At the r2SCAN with HSE06 band edges level, S on O's site in Dy2OS2 in P21/c (remark: 4f levels left out) shows a transition level above valence band (+2/0) of 0.66 eV and a transition level below conduction band (+2/0) of 2.89 eV. According to DD-RSH-CAM, niobium at the titanium position in monoclinic Sr5Ti2N6 in C2/c (remark: further charges may be stable) has a transition level above valence band (+1/0) of 2.61 eV and a transition level below conduction band (+1/0) of 0.47 eV. At the r2SCAN with HSE06 band edges level, lithium at the calcium position in monoclinic SrCa5S6 in C2/m (4g (0, 0.33, 0)) shows an emission width at 300 K (electron capture at charge 0) of 0.40 eV. At the DFT (r2SCAN) level, the (2-1-14) surface of trigonal Cr2S3 (3 S termination above 4 Cr) shows a computed gap at face of 0.31 eV. At the DFT (r2SCAN) level, the (110) surface of Nb4Co4Si7 in I4/mmm (ending in half a plane of Si over 2 Si and Nb) shows a work function of 4.96 eV. At the hybrid DFT (HSE06) level, interstitial gallium diffusion in monoclinic Al2O3 in C2/m (θ-phase, +3 charge state) shows a migration barrier (along [0 1 0]) of 0.67 eV. According to DD-RSH-CAM, Pm on K's site in α-KHF2 in I4/mcm (remark: 4f levels left out) has a transition level above valence band (+2/0) of 10.68 eV, a transition level below conduction band (+2/0) of 3.35 eV, a transition level above valence band (0/-1) of 12.78 eV and a transition level below conduction band (0/-1) of 1.25 eV. At the DFT (r2SCAN) level, a neutral missing titanium atom in cubic Ti3NbN4 in Pm-3m (Ti-rich growth conditions) shows a defect formation energy of 2.39 eV.